Simulation summary

At the MACE-MPA-0 (machine-learned potential) level, the (110) surface plane of cubic BP (t_film = 6.4 Å) shows a surface energy of 1.7 J/m2.
At the PW91 level, the (110) surface of stishovite (SiO2) in P42/mnm (12.0 Å film) (remark: doubtful: it includes the strain energy of another functional's geometry) shows a surface energy of 1.0 J/m2. In the lab, SiO2 (amorphous) shows a mean surface energy of 0.27 J/m² (surface enthalpy).
At the rSCAN level, the (001) surface plane of orthorhombic WMo2Si6 in C222, #21 (t_film = 6.6 Å) (remark: doubtful: it includes the strain energy of another functional's geometry) shows a surface energy of 2.0 J/m2.
According to DFT (LDA), the (101) surface plane of C11b WSi2 (t_film = 14.9 Å) (remark: doubtful: it includes the strain energy of another functional's geometry) has a surface energy of 2.5 J/m2.
At the RPBE level, the (11-20) surface plane of rhombohedral TaCu in R-3m, #166 (t_film = 9.7 Å) (remark: doubtful: it includes the strain energy of another functional's geometry) shows a surface energy of 1.7 J/m2.
At the DFT (LDA) level, the (010) surface plane of monoclinic IrPtGeSi in P21/m, #11 (t_film = 3.6 Å) (remark: doubtful: it includes the strain energy of another functional's geometry) shows a surface energy of 1.5 J/m2.
At the PET-MAD-S 1.6 (machine-learned potential) level, the (001) surface of CrB-type YGe in Cmcm (11.9 Å film) shows a surface energy of 1.1 J/m2.
At the DFT (LDA) level, the (100) surface plane of tetragonal SrPtGe3 in I4mm, #107 (t_film = 9.0 Å) (remark: doubtful: it includes the strain energy of another functional's geometry) shows a surface energy of 0.9 J/m2.
At the DFT (PBEsol) level, the (001) surface of TaNSe in P21/c (11.2 Å film) shows a surface energy of 1.3 J/m2.
At the BLYP+D3(BJ) level, the (010) surface of CuTe2Br in P21/c (7.2 Å film) (remark: doubtful: it includes the strain energy of another functional's geometry) shows a surface energy of 0.6 J/m2.
According to DFT (PBE), the (110) surface plane of chalcopyrite CuGaSe2 (t_film = 8.1 Å) has a surface energy of 0.3 J/m2.
At the EAM (force field) level, the (111) surface plane of cubic NiTi2 in Fm-3m, #225 (t_film = 10.0 Å) shows a surface energy of 1.2 J/m2.
At the DFT (LDA) level, the (11-20) surface plane of trigonal In2AlNP2 in P3m1, #156 (t_film = 3.8 Å) (remark: doubtful: it includes the strain energy of another functional's geometry) shows a surface energy of 0.7 J/m2.
At the revPBE level, the (11-20) surface plane of wurtzite GaSb in P63mc, #186 (t_film = 8.6 Å) (remark: doubtful: it includes the strain energy of another functional's geometry) shows a surface energy of 0.3 J/m2.
At the DFT (PBE) level, the (100) surface plane of monoclinic Nb2W2Mo in C2/m, #12 (t_film = 19.4 Å) (remark: doubtful: it includes the strain energy of another functional's geometry) shows a surface energy of 2.8 J/m2.
According to MEAM (force field), the (001) surface plane of MoPt2-type VPt2 in Immm, #71 (t_film = 12.6 Å) has a surface energy of 2.9 J/m2.